Computed values

Calculations on a C atom (in a molecule with no bond to the surface; bonded to O and 2 C; one of 2 alike) of intact adsorbed acetylacetone (enol) on α-cristobalite SiO₂(101) surface with 2.4 OSi(CH3)3 and 2.4 OH groups per nm² (surface coverage 0.61 nm⁻²) with r2SCAN ΔSCF on r2SCAN+rVV10 geometries (remark: its lab check passed, but had no case like this; one of several forms of this termination; at best metastable, as a reacted form is lower) yield a binding energy Eb of the carbon 1s level with respect to the vacuum level of the surface without adsorbates (calibrated to one measured line) of 292.40 eV.
Calculations on a C atom (in C6H13S; bonded to 2 H and 2 C; one of 4 alike) of reacted HexSH (split into C6H13S (on Ru) and H (on Ru)) on pristine ruthenium (0001) substrate (surface coverage 0.99 nm⁻²) with RPBE ΔSCF on r2SCAN+rVV10 geometries (remark: its lab check passed, but had no case like this; other products may be lower) yield a C 1s binding energy (referenced to the Fermi level, calibrated to one measured line) of 284.31 eV.